Task: estimate the r2SCAN result for La<sub>8</sub>SnGe<sub>5</sub> in #82.
Answer: bulk modulus 50 GPa

Q: What does r2SCAN+rVV10 give for C12H8F2N2 in P21/c?
A: The bulk modulus is 13 GPa.

Task: estimate the r2SCAN result for La<sub>2</sub>Zr<sub>2</sub>O<sub>7</sub> in #12.
Answer: bulk modulus 98 GPa
When La2Zr2O7 (pyrochlore, Fd-3m) is measured, the bulk modulus is 171 GPa (298 K, value for fully dense material, ultrasonic pulse-echo).

Task: estimate the r2SCAN+U result for FeTiRuO<sub>6</sub> in #163.
Answer: bulk modulus 195 GPa

Task: estimate the r2SCAN+rVV10 result for C15H13F in Cc.
Answer: bulk modulus 12 GPa

Task: estimate the r2SCAN result for Gd<sub>6</sub>Co<sub>2</sub>Ga in #71.
Answer: bulk modulus 50 GPa

Task: estimate the r2SCAN result for Y3Ir2CuAl3 in P-62m.
Answer: bulk modulus 115 GPa

Task: estimate the r2SCAN result for Pt<sub>3</sub>In<sub>2</sub> in #194.
Answer: bulk modulus 145 GPa

Q: What does r2SCAN give for La<sub>4</sub>Mg<sub>3</sub>Co<sub>2</sub> in #10?
A: The bulk modulus is 36 GPa.

Task: estimate the r2SCAN result for Ca<sub>2</sub>Rh<sub>3</sub>PtSn<sub>4</sub> in #115.
Answer: bulk modulus 105 GPa

Q: What does r2SCAN give for CoRu3As8 in P2/m?
A: The bulk modulus is 157 GPa.

Q: What does r2SCAN+rVV10 give for La<sub>6</sub>SiP<sub>2</sub>Te<sub>3</sub> in #12?
A: The bulk modulus is 66 GPa.